Simulation summary

Formula, Space group, Functional, Sommerfeld coefficient γ [mJ/(mol K²)]
rhombohedral Rh3InSnSe2, "R-3m, no. 166", PBEsol with the coupling to phonons, 4.42
RhTe2, Pnnm, PBEsol with the coupling to phonons, 9.45
cubic MgZnGa6, "Fm-3m, no. 225", PBEsol with the coupling to phonons, 11.38
tetragonal Y2AsTe3, "P-4m2, no. 115", PBEsol with the coupling to phonons, 2.71
MoSi2-type Ti2Pd, I4/mmm, PBEsol with the coupling to phonons, 5.34
hexagonal SrCu2, "P6/mmm, no. 191", PBEsol with the coupling to phonons, 3.14
tetragonal BaSrSn2P2, "P4mm, no. 99", PBEsol with the coupling to phonons, 6.99
orthorhombic Hf3Nb3H, "Pmm2, no. 25", PBEsol with the coupling to phonons, 41.82
LiCo2Se4, P-3m1, PBEsol with the coupling to phonons, 6.51
AuTl2, I4/mcm, PBEsol with the coupling to phonons, 4.43
trigonal TiNb2, "P-3m1, no. 164", PBEsol with the coupling to phonons, 22.98
tetragonal Zr2MoCd, "P4/mmm, no. 123", PBEsol with the coupling to phonons, 12.64
Ti6AuIn, Pm-3, PBEsol with the coupling to phonons, 37.10
cubic LiMg2Pt, "Fm-3m, no. 225", PBEsol with the coupling to phonons, 4.50
tetragonal TiCuH, "P4/mmm, no. 123", PBEsol with the coupling to phonons, 5.57
Sc2MoC2N, P63/mmc, PBEsol with the coupling to phonons, 20.20
LaCuSn3, I4mm, PBEsol with the coupling to phonons, 9.38
SrIn2Ga2, I4/mmm, PBEsol with the coupling to phonons, 3.75
rhombohedral Ra3BaPt2, "R3m, no. 160", PBEsol with the coupling to phonons, 6.16
tetragonal Ti3RhH4, "P4/mmm, no. 123", PBEsol with the coupling to phonons, 14.25
CaPt3P, P4mm, PBEsol with the coupling to phonons, 10.31
Hf2NbIn, P4/mmm, PBEsol with the coupling to phonons, 13.91
hexagonal SrPaN2, "P63/mmc, no. 194", PBEsol with the coupling to phonons, 7.92
tetragonal BiThTe, "P4/nmm, no. 129", PBEsol with the coupling to phonons, 4.09
hexagonal CaCuSi, "P-6m2, no. 187", PBEsol with the coupling to phonons, 5.27
cubic LiScRuSn, "F-43m, no. 216", PBEsol with the coupling to phonons, 10.76
tetragonal Ti2Os, "I4/mmm, no. 139", PBEsol with the coupling to phonons, 10.82
hexagonal Zr6ReTe2, "P-62m, no. 189", PBEsol with the coupling to phonons, 39.70
trigonal NaAl2Ge2, "P-3m1, no. 164", PBEsol with the coupling to phonons, 7.25
LiSc2Os, Fm-3m, PBEsol with the coupling to phonons, 9.17
PdCdSb, F-43m, PBEsol with the coupling to phonons, 3.26
ThPt2Be2, I4/mmm, PBEsol with the coupling to phonons, 11.15